DFT results

ZrSnSSe<sub>3</sub> (space group Cm, #8) was studied in PBE+D3(BJ), where its unit-cell parameter a equals 13.74 angstrom, its unit-cell parameter b equals 3.757 angstrom and its lattice parameter c equals 13.07 angstrom.
Nb substituting for Sn in ZrSnTe4 (space group P-3m1) (1 in 4) was studied in PBE+D3(BJ), where its unit-cell parameter a equals 3.986 angstrom, its lattice parameter c equals 12.89 angstrom, its doped-site bond distance d<sub>avg</sub>, averaged over the 6 nearest neighbours equals 2.786 angstrom and its volume change per atom equals -1.159 %.
Pt<sub>2</sub>GeSi (space group Pmc2<sub>1</sub>, #26) was studied in GGA-PBEsol, where its unit-cell parameter a equals 3.665 angstrom, its unit-cell parameter b equals 6.006 angstrom and its lattice parameter c equals 5.654 angstrom.
Within GGA-PBE, Zn4ZrP2As2 (space group P4/mmm) is found to have a unit-cell parameter a of 3.970 angstrom and a lattice parameter c of 11.49 angstrom.
fcc gold was studied in GGA-PBEsol, where its unit-cell parameter a equals 4.076 angstrom, its mass density equals 19.31 g cm⁻³, its mean nearest-neighbour distance equals 2.882 angstrom and its minimum interatomic distance equals 2.882 angstrom. In experiments on it, a = 4.08 Å (fcc) and the density is 19.32 g/cm³ (cast).
Within GGA-PBEsol, Ga substituting for Si in Si2N2O (space group Cmc21) (1 in 12) is found to have a unit-cell parameter a of 9.018 angstrom, a unit-cell parameter b of 5.550 angstrom, a lattice parameter c of 4.915 angstrom, a doped-site bond distance d<sub>avg</sub>, averaged over the 4 nearest neighbours of 1.864 angstrom and a volume change per atom of 2.476 %.
A vanadium atom occupying a hafnium lattice site in HfZrS<sub>3</sub>Te (space group P3m1, #156) (site fraction 1/4) was studied in r2SCAN+D3(BJ), where its unit-cell parameter a equals 3.668 angstrom, its lattice parameter c equals 12.18 angstrom, its doped-site bond distance d<sub>avg</sub>, averaged over the 6 nearest neighbours equals 2.449 angstrom and its volume change per atom equals -3.128 %.
The point defect In<sub>Ti</sub> in a sheet of HfZrTiSe<sub>6</sub> (site fraction 1/4) was studied in GGA-PBEsol, where its unit-cell parameter a equals 6.341 angstrom, its thickness excluding van der Waals radii equals 3.283 angstrom, its doped-site bond distance d<sub>avg</sub>, averaged over the 6 nearest neighbours equals 2.753 angstrom and its relative change in area per atom equals 1.101 %.
The point defect Al<sub>Si</sub> (8-fold site) in Ru<sub>5</sub>GeSi<sub>4</sub> (space group R-3m, #166) (Al doping level: 8.33%) was studied in GGA-PBEsol, where its unit-cell parameter a equals 4.142 angstrom, its lattice parameter c equals 25.43 angstrom, its doped-site bond distance d<sub>avg</sub>, averaged over the 8 nearest neighbours equals 2.562 angstrom and its volume change per atom equals 0.138 %.
Within r2SCAN meta-GGA, the point defect C<sub>N</sub> (next to 2 Ge and 2 Hf) in Hf<sub>3</sub>Ge<sub>3</sub>N<sub>8</sub> (space group Imm2, #44) (C doping level: 3.12%) is found to have a unit-cell parameter a of 5.969 angstrom, a unit-cell parameter b of 6.247 angstrom, a lattice parameter c of 9.053 angstrom, a doped-site bond distance d<sub>avg</sub>, averaged over the 4 nearest neighbours of 2.165 angstrom and a volume change per atom of 0.614 %.
Hf2V2GeSi (space group P4mm) was studied in GGA-PBEsol, where its unit-cell parameter a equals 3.639 angstrom and its lattice parameter c equals 7.158 angstrom.
CoAg (space group R-3m, #166) was studied in GGA-PBEsol, where its unit-cell parameter a equals 2.671 angstrom and its lattice parameter c equals 13.33 angstrom.
Within GGA-PBEsol, SrSbBr (space group Fdd2, #43) is found to have a unit-cell parameter a of 4.930 angstrom, a unit-cell parameter b of 10.21 angstrom, a lattice parameter c of 15.94 angstrom, a mass density of 4.789 g cm⁻³, a mean nearest-neighbour distance of 3.029 angstrom and a minimum interatomic distance of 2.889 angstrom.
Within r2SCAN meta-GGA, the point defect Cd<sub>Ga</sub> (site 5 of 5) in Ga<sub>5</sub>AlN<sub>6</sub> (space group P3m1, #156) (site fraction 1/20) is found to have a unit-cell parameter a of 3.180 angstrom, a lattice parameter c of 15.59 angstrom, a doped-site bond distance d<sub>avg</sub>, averaged over the 4 nearest neighbours of 2.148 angstrom and a volume change per atom of 1.458 %.
rhombohedral potassium niobate (space group R3m, #160) was studied in GGA-PBEsol, where its unit-cell parameter a equals 5.655 angstrom and its lattice parameter c equals 6.944 angstrom.
Within rVV10, WMoTe<sub>4</sub> (space group P-6m2, #187) is found to have a unit-cell parameter a of 3.598 angstrom, a lattice parameter c of 14.24 angstrom, a mass density of 8.220 g cm⁻³, a mean nearest-neighbour distance of 2.767 angstrom and an average distance from Te to its 3 nearest neighbors of 2.767 angstrom.
trigonal selenium (space group P3<sub>2</sub>21, #154) was studied in GGA-PBEsol (remark: doubtful: the k-mesh, or the interpolation on it, may be too coarse), where its unit-cell parameter a equals 4.097 angstrom and its lattice parameter c equals 5.113 angstrom. As measured, it has a = 4.364, c = 4.959 Å (trigonal A8, 298 K).
Within GGA-PBE, InGaSb2 (space group P-4m2) is found to have a unit-cell parameter a of 4.544 angstrom and a lattice parameter c of 19.32 angstrom.
Within r2SCAN meta-GGA, half-Heusler YAuSn is found to have a unit-cell parameter a of 6.699 angstrom, a mass density of 8.939 g cm⁻³, a mean nearest-neighbour distance of 2.901 angstrom and a minimum interatomic distance of 2.901 angstrom.
Pb substituting for Al in GaAlO3 (space group R-3) (1 in 8) was studied in GGA-PBE, where its unit-cell parameter a equals 5.025 angstrom, its lattice parameter c equals 13.55 angstrom, its doped-site bond distance d<sub>avg</sub>, averaged over the 6 nearest neighbours equals 2.273 angstrom and its volume change per atom equals 4.675 %.
Within GGA-PBEsol, CdBe<sub>3</sub>SSe<sub>3</sub> (space group R3m, #160) is found to have a unit-cell parameter a of 7.498 angstrom and a lattice parameter c of 9.251 angstrom.
Within GGA-PBE, MgHgS<sub>2</sub> (space group R3m, #160) is found to have a unit-cell parameter a of 4.146 angstrom and a lattice parameter c of 20.10 angstrom.
Within GGA-PBEsol, rock-salt cesium chloride is found to have a unit-cell parameter a of 6.900 angstrom, a mass density of 3.404 g cm⁻³, a mean nearest-neighbour distance of 3.450 angstrom and an average distance from Cs to its 6 nearest neighbors of 3.450 angstrom. In experiments on it, a = 7.11 Å (β (rock salt), above 730 K) and the density is 3.23 g/cm³ (halite type, high-temperature phase).
The point defect Ti<sub>V</sub> in cubic Laves phase HfV<sub>2</sub> (site fraction 1/16) was studied in GGA-PBE, where its unit-cell parameter a equals 7.349 angstrom, its doped-site bond distance d<sub>avg</sub>, averaged over the 6 nearest neighbours equals 2.731 angstrom and its volume change per atom equals 1.227 %.
A sheet of SnMgTiTe<sub>4</sub> was studied in GGA-PBE, where its unit-cell parameter a equals 4.110 angstrom and its thickness excluding van der Waals radii equals 11.09 angstrom.
Within GGA-PBEsol, BC<sub>2</sub>N (space group Pmm2, #25) is found to have a unit-cell parameter a of 2.523 angstrom, a unit-cell parameter b of 2.549 angstrom, a lattice parameter c of 3.625 angstrom, a mass density of 3.479 g cm⁻³, a mean nearest-neighbour distance of 1.543 angstrom and an average distance from N to its 4 nearest neighbors of 1.566 angstrom.
Ta substituting for Hf (site 3 of 3) in Hf5Zr2N7 (space group Immm) (20% Ta) was studied in GGA-PBE, where its unit-cell parameter a equals 3.206 angstrom, its unit-cell parameter b equals 4.532 angstrom, its lattice parameter c equals 22.47 angstrom, its doped-site bond distance d<sub>avg</sub>, averaged over the 6 nearest neighbours equals 2.265 angstrom and its volume change per atom equals -1.137 %.
RuPtGeSi (space group P2<sub>1</sub>, #4) was studied in r2SCAN meta-GGA, where its unit-cell parameter a equals 4.776 angstrom, its unit-cell parameter b equals 4.814 angstrom, its lattice parameter c equals 4.903 angstrom, its mass density equals 11.71 g cm⁻³, its mean nearest-neighbour distance equals 2.529 angstrom and its lattice angle β of the conventional cell equals 92.66 deg.
AlNbO<sub>4</sub> (aluminum niobate) (space group Cmmm, #65) was studied in DFT-LDA, where its unit-cell parameter a equals 6.340 angstrom, its unit-cell parameter b equals 6.448 angstrom, its lattice parameter c equals 2.961 angstrom, its mass density equals 5.045 g cm⁻³, its mean nearest-neighbour distance equals 1.924 angstrom and its minimum interatomic distance equals 1.916 angstrom.
Ca<sub>2</sub>N (dicalcium nitride) (space group R-3m, #166) was studied in GGA-PBE, where its unit-cell parameter a equals 3.609 angstrom, its lattice parameter c equals 19.26 angstrom, its mass density equals 2.159 g cm⁻³, its mean nearest-neighbour distance equals 2.432 angstrom and its minimum interatomic distance equals 2.432 angstrom. Measurements on it find a = 3.638 Å (anti-CdCl2 type).
The point defect P<sub>Ge</sub> in SiGe (space group P-6m2, #187) (P doping level: 6.25%) was studied in r2SCAN meta-GGA, where its unit-cell parameter a equals 3.897 angstrom, its lattice parameter c equals 6.445 angstrom, its doped-site bond distance d<sub>avg</sub>, averaged over the 4 nearest neighbours equals 2.368 angstrom and its volume change per atom equals -0.681 %.
Ta<sub>5</sub>NbN<sub>3</sub> (space group Cm, #8) was studied in r2SCAN meta-GGA, where its unit-cell parameter a equals 5.284 angstrom, its unit-cell parameter b equals 9.173 angstrom and its lattice parameter c equals 4.943 angstrom.